Computed values

[LAK on r2SCAN geometries] a-InZnO (In:Zn = 2:1), Zn atom (neighbours O at 1.92, 1.97 and 2.07 Å; nearest metal Zn at 2.70 Å; 1.84 Å from the defect) at an O vacancy (charge +1; the missing O was bonded to 1 In and 2 Zn; nearest metals Zn at 1.8 Å, In at 2.1 Å, Zn at 2.5 Å, In at 3.5 Å and In at 3.5 Å) (remark: a learned potential made the glass; this form is never the stable one in HSE06): s-channel spin population in the atom's projector augmented-wave sphere = 0.042 electrons, p-projected spin density integrated over the atomic PAW sphere = 0.055 electrons, d-projected spin population within the atomic PAW sphere = 0.010 electrons
[DFT (r2SCAN)] amorphous InGaZnO4 with a low mass density of 5.53 g cm⁻³, H atom (neighbours Zn at 1.79 Å (which has 4 O), Zn at 1.82 Å (4 O); nearest O at 2.42 and 2.57 Å) with the most spin in its sphere at interstitial H (charge 0; as H on metal; nearest metals Zn at 1.8 Å, Zn at 1.8 Å, Zn at 3.4 Å, Zn at 3.4 Å and Ga at 3.5 Å) (remark: a learned potential made the glass; this form is never the stable one in HSE06): s-channel spin population in the atom's projector augmented-wave sphere = 0.233 electrons
[HSE06 on r2SCAN geometries] amorphous Ga-Zn oxide (Ga:Zn = 1:1), Ga atom (neighbours O at 1.85, 1.85, 1.86 and 1.88 Å; nearest metal Zn at 3.01 Å; 3.12 Å from the defect) at interstitial H (charge 0; as H on metal; nearest metals Zn at 1.7 Å, Zn at 1.9 Å, Ga at 3.1 Å, Zn at 3.4 Å and Ga at 3.6 Å) (remark: a learned potential made the glass; the structure isn't a minimum in HSE06; this form is never the stable one in HSE06): s-channel spin population in the atom's projector augmented-wave sphere = -0.003 electrons, p-projected spin density integrated over the atomic PAW sphere = -0.003 electrons, d-projected spin population within the atomic PAW sphere = 0.001 electrons
[DFT (r2SCAN)] a-GaZnO (Ga:Zn = 5:1), Ga atom (neighbours O at 1.88, 1.92, 2.00, 2.01 and 2.03 Å; nearest metal Ga at 2.85 Å; 4.36 Å from the defect) at an O vacancy holding two H (charge +1; as H2; the missing O was bonded to 3 Ga; nearest metals Ga at 1.7 Å, Ga at 2.6 Å, Ga at 2.8 Å, Ga at 2.9 Å and Ga at 3.4 Å) (remark: a learned potential made the glass; this form is never the stable one in HSE06): s-channel spin population in the atom's projector augmented-wave sphere = 0.004 electrons, p-projected spin density integrated over the atomic PAW sphere = 0.003 electrons, d-projected spin population within the atomic PAW sphere = 0.001 electrons
[HSE06 on r2SCAN geometries] amorphous In-Zn oxide (In:Zn = 1:2), In atom (neighbours O at 2.05, 2.13, 2.16, 2.19 and 2.22 Å; nearest metal Zn at 3.05 Å; 3.3 Å from the defect) at interstitial H (charge 0; as H on metal; nearest metals Zn at 1.7 Å, In at 2.2 Å, Zn at 2.3 Å, Zn at 2.7 Å and In at 3.2 Å) (remark: a learned potential made the glass; the structure isn't a minimum in HSE06; this form is never the stable one in HSE06): s-channel spin population in the atom's projector augmented-wave sphere = -0.001 electrons, p-projected spin density integrated over the atomic PAW sphere = -0.002 electrons, d-projected spin population within the atomic PAW sphere = 0.000 electrons
[LAK on r2SCAN geometries] amorphous indium gallium zinc oxide with an atomic ratio of In:Ga:Zn = 3:1:1, Ga atom (neighbours O at 1.83, 1.83, 1.91 and 1.92 Å; H at 1.95 Å; nearest metal Ga at 3.04 Å; 1.95 Å from the defect) at interstitial H (charge 0; as H on metal; nearest metals In at 1.9 Å, Ga at 2.0 Å, Zn at 2.4 Å, In at 3.5 Å and Zn at 3.6 Å) (remark: a learned potential made the glass; the structure isn't a minimum in HSE06; this form is never the stable one in HSE06): s-channel spin population in the atom's projector augmented-wave sphere = -0.007 electrons, p-projected spin density integrated over the atomic PAW sphere = -0.001 electrons, d-projected spin population within the atomic PAW sphere = 0.017 electrons
[DFT (r2SCAN)] amorphous In-Ga-Zn oxide (In:Ga:Zn = 1:1:2), Ga atom (neighbours O at 1.79, 1.82 and 1.84 Å; nearest metal Ga at 2.90 Å; 2.04 Å from the defect) at an O vacancy (charge +1; the missing O was bonded to 2 Ga and 1 Zn; nearest metals Ga at 1.6 Å, Ga at 2.0 Å, Zn at 2.3 Å, Zn at 3.5 Å and Ga at 3.6 Å) (remark: a learned potential made the glass; this form is never the stable one in HSE06): s-channel spin population in the atom's projector augmented-wave sphere = 0.009 electrons, p-projected spin density integrated over the atomic PAW sphere = 0.029 electrons, d-projected spin population within the atomic PAW sphere = 0.013 electrons
[HSE06 on r2SCAN geometries] amorphous indium gallium zinc oxide with an atomic ratio of In:Ga:Zn = 2:1:2, Ga atom (neighbours O at 1.80, 1.83 and 1.84 Å; nearest metal Zn at 3.08 Å; 1.89 Å from the defect) at an O vacancy (charge +1; the missing O was bonded to 2 Ga and 1 Zn; nearest metals Ga at 1.6 Å, Ga at 1.9 Å, Zn at 2.1 Å, Zn at 3.0 Å and In at 3.2 Å) (remark: a learned potential made the glass; this form is never the stable one in HSE06): s-channel spin population in the atom's projector augmented-wave sphere = 0.017 electrons, p-projected spin density integrated over the atomic PAW sphere = 0.040 electrons, d-projected spin population within the atomic PAW sphere = 0.013 electrons
[LAK on r2SCAN geometries] amorphous In-Ga-Zn oxide (In:Ga:Zn = 3:2:1), In atom (neighbours O at 2.04, 2.05, 2.05 and 2.12 Å; nearest metal Ga at 3.28 Å; 2.5 Å from the defect) at an O vacancy (charge +1; the missing O was bonded to 3 In and 1 Ga; nearest metals In at 1.9 Å, In at 2.3 Å, In at 2.5 Å, Ga at 2.8 Å and In at 3.8 Å) (remark: a learned potential made the glass; it may ionize in a larger cell; this form is never the stable one in HSE06): s-channel spin population in the atom's projector augmented-wave sphere = 0.007 electrons, p-projected spin density integrated over the atomic PAW sphere = 0.000 electrons, d-projected spin population within the atomic PAW sphere = 0.003 electrons
[DFT (r2SCAN)] amorphous In-Ga-Zn oxide (In:Ga:Zn = 1:4:1), O atom (neighbours Ga at 1.82 Å (which has 4 O), Ga at 1.85 Å (4 O), Zn at 2.05 Å (5 O); 2.32 Å from the defect) at interstitial H (charge 0; as H on metal; nearest metals Zn at 1.7 Å, Ga at 2.1 Å, Ga at 2.6 Å, Ga at 2.7 Å and Ga at 3.1 Å) (remark: a learned potential made the glass; this form is never the stable one in HSE06): s-channel spin population in the atom's projector augmented-wave sphere = 0.005 electrons, p-projected spin density integrated over the atomic PAW sphere = 0.081 electrons
[DFT (r2SCAN)] a-InZnO (In:Zn = 5:1), O atom (neighbours Zn at 2.02 Å (which has 4 O), In at 2.21 Å (6 O), In at 2.22 Å (6 O), In at 2.22 Å (6 O); 2.7 Å from the defect) at an O vacancy holding two H (charge +1; as two H on metals; the missing O was bonded to 3 In; nearest metals In at 2.1 Å, In at 2.1 Å, In at 2.2 Å, Zn at 3.3 Å and Zn at 3.4 Å) (remark: a learned potential made the glass; the structure isn't a minimum in HSE06; this form is never the stable one in HSE06): s-channel spin population in the atom's projector augmented-wave sphere = 0.003 electrons, p-projected spin density integrated over the atomic PAW sphere = 0.080 electrons
[LAK on r2SCAN geometries] non-crystalline Ga2O3, Ga atom (neighbours O at 1.84, 1.89, 1.95, 1.97 and 2.20 Å; nearest metal Ga at 2.74 Å; 4.44 Å from the defect) at an O vacancy (charge +1; the missing O was bonded to 3 Ga; nearest metals Ga at 1.7 Å, Ga at 1.9 Å, Ga at 2.1 Å, Ga at 3.0 Å and Ga at 3.5 Å) (remark: a learned potential made the glass; this form is never the stable one in HSE06): s-channel spin population in the atom's projector augmented-wave sphere = 0.004 electrons, p-projected spin density integrated over the atomic PAW sphere = 0.004 electrons, d-projected spin population within the atomic PAW sphere = 0.001 electrons
[LAK on r2SCAN geometries] a-InGaO (In:Ga = 1:5), Ga atom (neighbours O at 1.83, 1.87, 1.87 and 1.88 Å; nearest metal Ga at 3.01 Å; 4.72 Å from the defect) at an O vacancy (charge +1; the missing O was bonded to 1 In and 2 Ga; nearest metals In at 2.0 Å, Ga at 2.0 Å, Ga at 3.1 Å, Ga at 3.1 Å and Ga at 3.5 Å) (remark: a learned potential made the glass; this form is never the stable one in HSE06): s-channel spin population in the atom's projector augmented-wave sphere = 0.007 electrons, p-projected spin density integrated over the atomic PAW sphere = 0.006 electrons, d-projected spin population within the atomic PAW sphere = 0.001 electrons
[DFT (r2SCAN)] amorphous In-Zn oxide (In:Zn = 1:5), Zn atom (neighbours O at 1.92, 1.96, 2.05 and 2.11 Å; H at 2.23 Å; nearest metal Zn at 2.97 Å; 2.23 Å from the defect) at interstitial H (charge 0; as H on metal; nearest metals Zn at 1.7 Å, Zn at 2.2 Å, Zn at 2.6 Å, In at 2.6 Å and Zn at 2.6 Å) (remark: a learned potential made the glass; this form is never the stable one in HSE06): s-channel spin population in the atom's projector augmented-wave sphere = -0.004 electrons, p-projected spin density integrated over the atomic PAW sphere = -0.003 electrons, d-projected spin population within the atomic PAW sphere = 0.010 electrons
[LAK on r2SCAN geometries] amorphous indium gallium zinc oxide with an atomic ratio of In:Ga:Zn = 1:3:2, H atom (neighbours Zn at 1.65 Å (which has 3 O), In at 2.16 Å (4 O); nearest O at 2.81 and 2.87 Å) at an O vacancy holding one H (charge 0; as H on metal; the missing O was bonded to 1 In, 1 Ga and 1 Zn; nearest metals Zn at 1.9 Å, In at 2.2 Å, Ga at 2.9 Å, Zn at 3.3 Å and Zn at 3.7 Å) (remark: a learned potential made the glass; this form is never the stable one in HSE06): s-channel spin population in the atom's projector augmented-wave sphere = 0.023 electrons
[HSE06 on r2SCAN geometries] amorphous indium gallium zinc oxide with an atomic ratio of In:Ga:Zn = 2:1:1, In atom (neighbours O at 2.01, 2.07, 2.12, 2.25 and 2.29 Å; nearest metal Zn at 3.10 Å; 1.98 Å from the defect) at an O vacancy (charge +1; the missing O was bonded to 3 In and 1 Ga; nearest metals In at 1.9 Å, In at 2.0 Å, Ga at 2.4 Å, In at 2.8 Å and Zn at 3.3 Å) (remark: a learned potential made the glass; it may ionize in a larger cell; this form is never the stable one in HSE06): s-channel spin population in the atom's projector augmented-wave sphere = 0.011 electrons, p-projected spin density integrated over the atomic PAW sphere = 0.013 electrons, d-projected spin population within the atomic PAW sphere = 0.007 electrons